Crystal	Symmetry	Case	Theory	Result
ZrSiO4	I41md	at the lattice parameters of GeSiO4	GGA-PBEsol	mean NN distance 1.722 Å; average Zr-site bond length (6 nearest neighbors) 1.961 Å
TiOs	Pm-3m	at the lattice parameters of HfOs	GGA-PBEsol	mean NN distance 2.789 Å; average Ti-site bond length (8 nearest neighbors) 2.789 Å
Co3Si2	P-6m2	on the lattice of Ru3Si2	GGA-PBEsol	mean NN distance 2.440 Å; average Co-site bond length (11 nearest neighbors) 2.619 Å
CuPt-ordered InAs0.5Sb0.5	R3m	shear strain of +1.2% between the [1-100] and [11-20] directions	GGA-PBE	mean NN distance 2.728 Å; shortest Sb nearest-neighbour distance 2.819 Å; largest Sb–ligand distance in the first coordination shell 2.872 Å
GeSc2Se2Te2	-	ultrathin sheet	GGA-PBEsol	mean NN distance 2.711 Å; height difference Δz between the highest and lowest atoms 10.47 Å; a-axis lattice constant 3.908 Å; average Sc-site bond length (6 nearest neighbors) 2.835 Å
PbFe2O4	Cc	+0.75% shear strain between [010] and [001]	GGA-PBE	mean NN distance 1.925 Å; shortest O nearest-neighbour distance 1.843 Å; largest O–ligand distance in the first coordination shell 1.883 Å
Mo2Ni3Ag3	Pm	shear strain of +4.5% between the [010] and [100] directions	GGA-PBEsol	mean NN distance 2.511 Å; shortest Ag nearest-neighbour distance 2.576 Å; largest Ag–ligand distance in the first coordination shell 2.931 Å
HfZr2N3	I4/mmm	(100)-plane biaxial strain: +2%, cell clamped out of plane	GGA-PBEsol	mean NN distance 2.274 Å; shortest N nearest-neighbour distance 2.258 Å; largest N–ligand distance in the first coordination shell 2.350 Å
W2Mo2S3Se5	Pm	+2.4% biaxial strain in the (001) plane, other dimensions held	PBE+D3(BJ)	mean NN distance 2.473 Å; shortest W nearest-neighbour distance 2.414 Å; largest W–ligand distance in the first coordination shell 2.554 Å
Hg4SnSeTe4	R3m	at the lattice parameters of Pb4SnSeTe4	GGA-PBEsol	mean NN distance 2.926 Å; average Hg-site bond length (6 nearest neighbors) 3.195 Å
Co2PdSi6	P-3m1	at the lattice parameters of Co2NiSi6	GGA-PBEsol	mean NN distance 2.238 Å; average Pd-site bond length (8 nearest neighbors) 2.395 Å
In2Ga2AlAs5	R3m	shear strain of +3.6% between the [11-20] and [1-100] directions	GGA-PBEsol	mean NN distance 2.481 Å; shortest Al nearest-neighbour distance 2.445 Å; largest Al–ligand distance in the first coordination shell 2.516 Å
Y2InGaO6	P-6m2	on the lattice of Sc2InGaO6	GGA-PBE	mean NN distance 2.029 Å; average Y-site bond length (6 nearest neighbors) 2.233 Å
Hf2WTiO8	Cmm2	-3.6% strain along the [001] axis, no transverse cell relaxation	GGA-PBEsol	mean NN distance 1.974 Å; shortest Hf nearest-neighbour distance 2.024 Å; largest Hf–ligand distance in the first coordination shell 2.080 Å
PtCuOSe	R3m	-1.5% biaxial strain in the (10-10) plane, other dimensions held	GGA-PBEsol	mean NN distance 2.053 Å; shortest Cu nearest-neighbour distance 1.967 Å; largest Cu–ligand distance in the first coordination shell 1.968 Å
ZrMoS4	-	ultrathin sheet, isotropic in-plane strain of +2%	GGA-PBEsol	mean NN distance 2.449 Å; height difference Δz between the highest and lowest atoms 3.130 Å; shortest Zr nearest-neighbour distance 2.532 Å; largest Zr–ligand distance in the first coordination shell 2.619 Å